Computed values

HSE06 on r2SCAN geometries gives an O atom (bonded to 2 In and 1 Ga; 3.98 Å from the defect) at interstitial H (charge -1; as H on metal; nearest metals In at 1.8 Å, In at 2.0 Å, In at 3.0 Å, In at 3.4 Å and Ga at 3.5 Å) in amorphous In-Ga oxide (In:Ga = 2:1) (remark: such values missed their lab check; a learned potential made the glass; usually not the lowest form at this charge; includes a lasting rearrangement of the glass) an oxygen-17 quadrupolar coupling C_Q of 6.04 MHz.
rev-vdW-DF2//r2SCAN+rVV10 gives the reaction In(OH)* + F* + H2O(g) → In(OH)2* + HF(g) at a top In atom (originally bonded to 3 O and 3 F) on fluorinated In2O3(111) surface of the bixbyite phase at a F coverage of 3.4 nm⁻² (1.78 nm² cell) (remark: not checked against measurements) a ΔE_rxn for the ligand-uptake step of 0.17 eV.
r²SCAN predicts that an O atom (bonded to 4 Zn; 3.25 Å from the defect) at an O vacancy (charge 0; the missing O was bonded to 4 Zn; nearest metals Zn at 1.7 Å, Zn at 1.7 Å, Zn at 1.8 Å, Zn at 2.4 Å and Zn at 3.2 Å) in amorphous In-Zn oxide (In:Zn = 1:5) (remark: such values missed their lab check; a learned potential made the glass) has an oxygen-17 quadrupolar coupling C_Q of -1.63 MHz and an asymmetry parameter of the nuclear quadrupole interaction of 0.74.
r²SCAN predicts that AlN (P63mc) with Si on 2.78% of the Al sites (1.3×10²¹ cm⁻³) (periodic array of neutral dopants, at the undoped r2SCAN lattice, site symmetry m, no spin-orbit coupling) (remark: not checked against measurements; another form is close in energy, and other methods may prefer it; one dopant per cell can't show mixed charge states) has a ratio of free-carrier concentration in the host bands to dopant concentration of 0.00.
TASK predicts that near-interfacial V_O in an amorphous La2O3/SiO2 bilayer, both layers amorphous (4.1 Å into the amorphous La2O3 from interface 1, at a site bonded to 4 La) (remark: one site in one model; a nearby site is lower; a lower state of another sort isn't counted; not converged with the cell's size; a lower structure may be missing; the same calculation in HSE06 missed its lab check) has an effective Hubbard correlation energy U of the defect at charge +1 of 0.99 eV.
r2SCAN on r2SCAN+rVV10 geometries predicts that HfS2:Br (space group P-3m1) with Br substituting 5.56% of S, [Br_S] = 1.7×10²¹ cm⁻³ (bulk layered crystal, periodic array of neutral dopants, at the undoped r2SCAN+rVV10 lattice, no spin-orbit coupling) (remark: not checked against measurements) has a number of free electrons per dopant atom of 1.
r2SCAN+rVV10 predicts that a free-standing (101) film of 8 cation layers cut from polar orthorhombic (Pca21) ZrO2 (polar axis c, with 4 H2O taken up on each face and 1 × (H⁺ taken off on the positive face and H⁺ added on the negative face) per 37 Å² cell) (remark: not checked against measurements) has a Δd_1,2/d_bulk (cation layers counted from the positive-polarization face) of 1.6 %, a Δd_2,3/d_bulk (cation layers counted from the positive-polarization face) of -2.7 %, a Δd_3,4/d_bulk (cation layers counted from the positive-polarization face) of 1.9 % and a Δd_4,5/d_bulk (cation layers counted from the positive-polarization face) of -0.8 %.
RPBE on PBEsol geometries predicts that Zn on W's site at the 1/2⟨111⟩ 71° mixed dislocation in W [Im-3m] (Burgers vector 1/2⟨111⟩, line along ⟨111⟩, glide plane (110), one defect per 8.2 Å of line) (remark: the same calculation in r2SCAN missed its lab check) has an E_b to the dislocation, positive if attractive of 0.82 eV.
ωB97M-V/SMD//B3LYP-D4 gives the intermediate in the aqueous cleavage of the Si-N bond of SiCl(OH)2-NHSiH3 (a cluster model of nitride with leftover Cl) by HF with HCl (3 further explicit waters, etchant at 1 mol/L, its parts already together, associative path; at this point: adduct) a Si–N(leaving group) Wiberg bond index of 0.47, a partial charge on the central Si from IAO population analysis of 1.80 e, a partial charge on the leaving nitrogen from intrinsic atomic orbital analysis of -0.94 e and a Wiberg bond index of the newly formed Si–F bond of 0.60.
r2SCAN on r2SCAN+rVV10 geometries predicts that a Cl atom (in BCl2; bonded to B) of reacted BCl3 (split into BCl2 (on Al and O) and Cl (on Al)) on pristine am-Al2O3 surface (coverage 0.90 per nm²) (remark: one small patch, and a learned potential made the glass; other products may be lower) has a ground-state partial charge on Cl from Bader analysis of -0.71 e, a Bader charge on core-ionised Cl, counting the hole's positive charge of 0.06 e and a ΔN_Bader of the adsorbate (core-hole state minus ground state, overestimates charge transfer) of 0.17.
ωB97X-D3(BJ) predicts that the transition state of the gas-phase ligand exchange Sc(Me-amd)Cp2 + SiH3N(CH3)2 → Sc(N(CH3)2)Cp2 + SiH3N(C(CH3)(NCH3))(CH3) (singlet path, step 2 of 2; Me-amd: N,N'-dimethylacetamidinate) has an imaginary frequency magnitude of 83 cm⁻¹ and a sum of Hirshfeld atomic charges Σq over the fragment from reactant 1 of 0.14 e.
rev-vdW-DF2 predicts that the reaction Cu(hfac)2(g) + 11 H2O2(g) → Cu(s) + 10 CO2(g) + 6 H2O(g) + 12 HF(g) (hfac: hexafluoroacetylacetonate) (remark: this method missed its lab check, putting depositions too far uphill) has an E_elec(products) − E_elec(reactants) of -38.56 eV, a ΔG_rxn (200 °C, each gas at 1 bar) of -50.04 eV, a ΔG_rxn (300 °C, each gas at 1 bar) of -52.27 eV and a ΔG_rxn (400 °C, each gas at 1 bar) of -54.49 eV.
r2SCAN+rVV10 gives HfO2 in the orthorhombic Pbcn structure with 3.12% Sc and 3.12% P substitution on the cation sublattice (stress-free, one quasi-random Hf30ScPO64 cell) a V/N_cation of 36.01 Å³.
HSE predicts that interstitial Si near the interface of SiO2 on Si(001) (model 3) (0.2 Å into the amorphous SiO2 from interface 1, bonded to 2 O + 2 Si at charge +2, bonded to 1 O + 2 Si at charge 0) (remark: one site in one model; the defect moves or rebonds away from this site; its depth differs with its charge; this method missed its lab check) has a +1/0 trap level above the silicon valence band edge of 0.13 eV, a trap depth below the Si conduction band, +1/0 transition of 1.00 eV, a trap energy E_T − E_V for the +1/0 transition, with respect to the a-SiO2 valence band of 3.57 eV and a (+1/0) charge transition level below the CBM of amorphous SiO2 of 3.91 eV.
rev-vdW-DF2 predicts that CH2CH2OH adsorbed on Ru(0001) precovered with 4.9 C2H5 per nm² (1.02 nm² cell) (remark: this method missed its lab check on clean surfaces; the layer has a lower arrangement that the search missed; the search may have missed a lower arrangement of the layer) has a reaction energy to form it from the gases CH4, H2O and H2 of 1.71 eV and a weakening of adsorption relative to the clean surface (positive if weaker) of 0.52 eV.
rev-vdW-DF2//r2SCAN+rVV10 predicts that the etch step (*C)2CH2 + H(g) → (*C)CH3 + *C• (H• breaking the C-C back bond; once the site has reacted with 1 H2) on diamond(111) with every top-layer C capped by a single H (0.88 nm² cell) (remark: not checked against measurements) has a pre-reaction adsorption energy, negative for a bound state of -0.18 eV.
B2GP-PLYP-D3(BJ)//ωB97X-D3(BJ) predicts that the gas-phase dissociative electron attachment e⁻ + SiF3(iPr-amd) → SiF2(iPr-amd) + F⁻ (iPr-amd: N,N'-diisopropylacetamidinato) (remark: not checked against measurements) has a thermochemical onset at 0 K of 3.52 eV.
DLPNO-CCSD(T)/CBS//B3LYP-D4 plus ωB97M-V/SMD solvation predicts that the aqueous cleavage of the Si-Sb bond of SiF3-SbH2 (a cluster model of antimony-doped silicon) by water (3 further explicit waters, in pure water, associative path) (remark: this method missed its lab check) has a ΔG(separated reactants → product complex) at 25 °C of -57.1 kJ/mol.
PBEsol on r2SCAN geometries predicts that Au_i in a-SiCN:H ([H] = 39 at.%) (Fermi level at mid-gap) (remark: not checked against measurements; the glass is a bond-switching model; no lower charge was tried) has a most stable charge state of -1 e.
G0W0@ωB97X-D3(BJ)//ωB97X-D3(BJ) predicts that gaseous MoO2Cl(OiPr) (name: chloro(isopropoxo)dioxomolybdenum) (remark: not checked against measurements) has a binding energy of the occupied level numbered 19 from the HOMO, degenerate sets counted once of 24.7 eV, a binding energy of the occupied level numbered 20 from the HOMO, degenerate sets counted once of 25.3 eV, a binding energy of the occupied level numbered 21 from the HOMO, degenerate sets counted once of 28.3 eV and a binding energy of the occupied level numbered 22 from the HOMO, degenerate sets counted once of 31.2 eV.
harmonic transition-state theory on RPBE//rev-vdW-DF2 predicts that the reaction Ru(Me-amd)2(CO)2* + H* → Ru(Me-amd)(CO)2* + HMe-amd* on Ru/Si-terminated CsCl-type RuSi(110) (HMe-amd: N,N'-dimethylacetamidine, Me-amd: N,N'-dimethylacetamidinate) (remark: the saddle is only one stage's, and another may be higher; the barrier may be far too high, as the path may not begin at the reactant's lowest pose; DFT didn't follow the whole path) has a 200 °C forward rate constant per site at unit coverages, log10(k/s⁻¹) of 13.0, a 300 °C forward rate constant per site at unit coverages, log10(k/s⁻¹) of 13.1, a 400 °C forward rate constant per site at unit coverages, log10(k/s⁻¹) of 13.1 and a 300 °C reverse rate constant per site at unit coverages, log10(k/s⁻¹) of -4.7.
DD-PBE0 on HSE06 geometries gives the H_{i}–Sn_{Ga} pair in wurtzite GaN (charge +1, spin 1/2, about Cs symmetry, nucleus: Sn with 3 N at 2.07 to 2.08 Å, part of the defect and with the most spin) (remark: this charge is never the stable one) a net unpaired spin inside the atomic Voronoi polyhedron of 0.384 electrons.
ωB97M-V/SMD//B3LYP-D4 with 12 explicit outer waters gives the reaction of [B(C4H4O6)(OH)] with H2O in water to give [B(C4H4O6)(OH)2]⁻ and H⁺ (ligand, in any protonation state: L-tartrate) (remark: this method missed its lab check; the method's mean absolute error on like measurements is 1.6 log units) an acid dissociation constant (pKa) at 25 °C of -2.0 and a Δ_rG° at 25 °C of -11.4 kJ/mol.
ωB97X-D3(BJ) gives the product complex for the gas-phase ligand-exchange reaction RhHCl2 + AlH3 → RhH2Cl + AlH2Cl (triplet) an Al–Cl separation for the bond created by the reaction of 2.10 angstrom and an Al-Cl MBO (bond formed on reaction) of 1.18.
ωB97M-V/SMD//B3LYP-D4 gives H3O⁺-assisted hydrolysis of the Ti–N bond of Ti(OH)3-NHTi(OH)3 (a model cluster for the oxidized titanium nitride surface) in water (3 further explicit waters, etchant at 1 mol/L, hydrolysis) (remark: this method missed its lab check; rough, as its top isn't a saddle; the metal has fewer neighbors than in many solids, so may react far more easily than its film; the metal may hold too few waters; ωB97M-V's barriers on metals are below measured ones; forms with a further bridge, which can be much lower, were left out) a gas-phase electronic contribution to ΔG‡ at 25 °C of 33.9 kJ/mol, a continuum solvation correction ΔΔG_solv to the free-energy barrier at 25 °C of 6.3 kJ/mol, a contribution of the zero-point energy change to the free energy of activation at 25 °C of -9.0 kJ/mol, a thermal enthalpy component of the free energy barrier at 25 °C of 0.1 kJ/mol and an entropy term (-TΔS) of the free energy barrier at 25 °C of -1.1 kJ/mol.
r2SCAN+rVV10//rev-vdW-DF2 gives the H abstraction step Rh(N,N′-dimethylacetamidinate)(CO)2* → Rh(CH3NC(CH3)NCH2)(CO)2* + H* on rhodium(111) at an B precoverage of 23.5 nm⁻² (1.57 nm² cell, Me-amd: N,N'-dimethylacetamidinate) (remark: the same calculation in rev-vdW-DF2 missed its lab check on clean surfaces' barriers; the surface itself rearranges; the layer rearranges into a lower form than its reference; an adsorbed state may be short-lived; the layer has a lower arrangement that the search missed; the search may have missed a lower arrangement of the layer; the slab's lower magnetic state isn't used) a transition-state energy relative to the separately adsorbed products of 1.66 eV.
HISS gives V_O with added H near the a-HfO2/a-SiO2 interface (2.0 Å into the amorphous HfO2 from interface 1) (remark: one site in one model; the glass itself may hold the carrier; includes a wider rearrangement of the stack; the same calculation in HSE06 missed its lab check) a trap energy E_T − E_V for the +1/-1 transition, with respect to the a-HfO2 valence band of 5.42 eV and a trap energy E_T − E_V for the -1/-3 transition, with respect to the a-HfO2 valence band of 5.68 eV.
HSE06 on r2SCAN geometries gives an O atom (bonded to 3 In and 1 Ga; to 2 In and 1 Ga without the defect; 3.22 Å from the defect) at an O vacancy (charge +2; the missing O was bonded to 1 In and 2 Ga; nearest metals In at 2.3 Å, Ga at 2.5 Å, Ga at 2.9 Å, Ga at 3.1 Å and Ga at 3.3 Å) in amorphous In-Ga oxide (In:Ga = 1:5) (remark: such values missed their lab check; a learned potential made the glass; includes a lasting rearrangement of the glass) an oxygen-17 quadrupolar coupling C_Q of -3.20 MHz.
one-shot HSE06 on r2SCAN+rVV10 orbitals and geometries predicts that an isolated slab with 6 metal-atom layers built from bulk antipolar Pbca Hf0.5Zr0.5O2 in the (001) orientation (indexed on a 10.0 × 5.2 × 5.1 Å cell, Hf and Zr in alternate planes, bare, doped with 1 Sr for Hf and 1 O vacancy per 53 Å² cell, dopants in the outermost cation layer) (remark: not checked against measurements) has a solution energy E_sol referenced to NaCl-type SrO and monoclinic HfO2 of -1.232 eV per Sr.
r²SCAN gives a Si dangling bond backed by two Si and one Ge near the interface of the HfO2/SiO2 stack on Si0.75Ge0.25(001) strained to Si (0.4 Å into the Si0.75Ge0.25 from interface 1, the upper (001) face of Si0.75Ge0.25 against SiO2, total charge 0, reaction: Si• + NH3 → Si-NH2 + H) (remark: one path at one site in one model; the bonds that change differ from those named; the released atom ends up bonded, not free; only H's modes are counted; not checked against measurements) a ΔE_ZPE‡ (forward, H) of -0.266 eV, a zero-point vibrational energy (ZPVE) correction to the forward barrier height, deuterium case of -0.188 eV, a zero-point correction to the reverse barrier with hydrogen of -0.105 eV, a zero-point contribution to the barrier of the back reaction with deuterium of -0.074 eV, a ZPE correction to the reaction energy (H) of -0.161 eV and a reaction ZPE change, products minus reactants, with D of -0.114 eV.
r2SCAN ΔSCF on r2SCAN+rVV10 geometries predicts that a C atom (in C8H20N2Si; bonded to 2 H, N and C; C-N 1.46 Å, C-C 1.52 Å; one of 2 alike) of reacted SiH2(NEt2)2 (split into C8H21N2Si (on Mo) and H (on Mo)) on bare Mo(110) slab (coverage 0.65 per nm²) (remark: not checked against measurements; other products may be lower) has a core-level C 1s binding-energy shift (relative to C bonded to 2 H, N and C in gaseous SiH2(NEt2)2, after adding the adsorbate-free surface's work function) of -0.89 eV, an initial-state part of the C 1s shift (relative to C bonded to 2 H, N and C in gaseous SiH2(NEt2)2, after adding the adsorbate-free surface's work function) of 0.83 eV and a final-state (screening) part of the C 1s shift (relative to C bonded to 2 H, N and C in gaseous SiH2(NEt2)2, after adding the adsorbate-free surface's work function) of -1.72 eV.
PBEsol ΔSCF on HSE06 geometries predicts that an Al atom (bonded to 1 H at 1.67 Å and 3 O at 1.73 to 1.77 Å; bonded to the added H; 0.4 Å into the amorphous Al2O3 from the interface) at an O vacancy with added H (charge +1; 0.8 Å into the amorphous In3GaZn2O8 from the interface) in a stack of amorphous Al2O3 on amorphous In3GaZn2O8 (remark: atoms' shifts narrowly missed their lab check; one small model of the interface; the frozen core made Al's shifts 12% off in test molecules) has a ΔBE (Al 2p, same atom, with defect minus without) of 0.43 eV, an initial-state component of the Al 2p CLS vs. the same atom in the defect-free cell of 0.67 eV and an Al 2p chemical shift due to final-state effects, relative to the same atom in the defect-free system of -0.24 eV.